Crystal & Space group & Case & Functional & Remark & Maximum atom-resolved spin moment [μ_B] \\
\hline
InCrS3 & - & 2D slab & DFT (LDA) & - & 3.261 \\
trigonal CsFeMo2O8 & P-3 & - & MS0 & not the ground state & 4.175 \\
monoclinic Mg2RuCoSb2 & C2/c & - & DFT-HSE06 & doubtful: the cells may be in different spin or electronic states, so their differences needn't come from the stated change & 1.181 \\
RbMg4Sb3 & R-3m & neutral Sb vacancy (8-fold site), 32-atom cell & DFT-PBEsol & - & 0.049 \\
Mg3MnO4 & I4/mmm & (100) surface, 10.6 Å film & DFT-r2SCAN & not the ground state & 4.338 \\
tetragonal BaSrRu2O6(1 0 0) & I-42m & 8.3 Å film & DFT-HSE06 & - & 1.173 \\
K2H2Co3V2O10 & C2/m & - & HSE12 & - & 2.715 \\
monoclinic Ni2PtF8(1 0 0) & C2/m & 9.2 Å film & DFT-PBEsol & not the ground state & 1.636 \\
cubic Fr2AgInCl6 & Fm-3m & v_Fr[0] center, 40-atom cell & DFT (LDA) & - & 0.094 \\
rhombohedral CaSc4NiO8 & R3m & - & EV93 & - & 1.587 \\
SnNi2S3 & P-3m1 & - & DFT-r2SCAN & doubtful & 1.262 \\
monoclinic UCrO4(0 0 1) & P21/c & 5.3 Å film & DFT-r2SCAN & doubtful & 2.814 \\